Compound	Space group	Theory	Result
GaNiV	P-62m, No. 189	r2SCAN	mean V Bader volume 10.6 Å^3; mean Ni Bader volume 13.6 Å^3; mean Ga Bader volume 14.1 Å^3
monoclinic Cu6Sn5	-	r2SCAN	mean Cu Bader volume 14.0 Å^3; mean Sn Bader volume 22.1 Å^3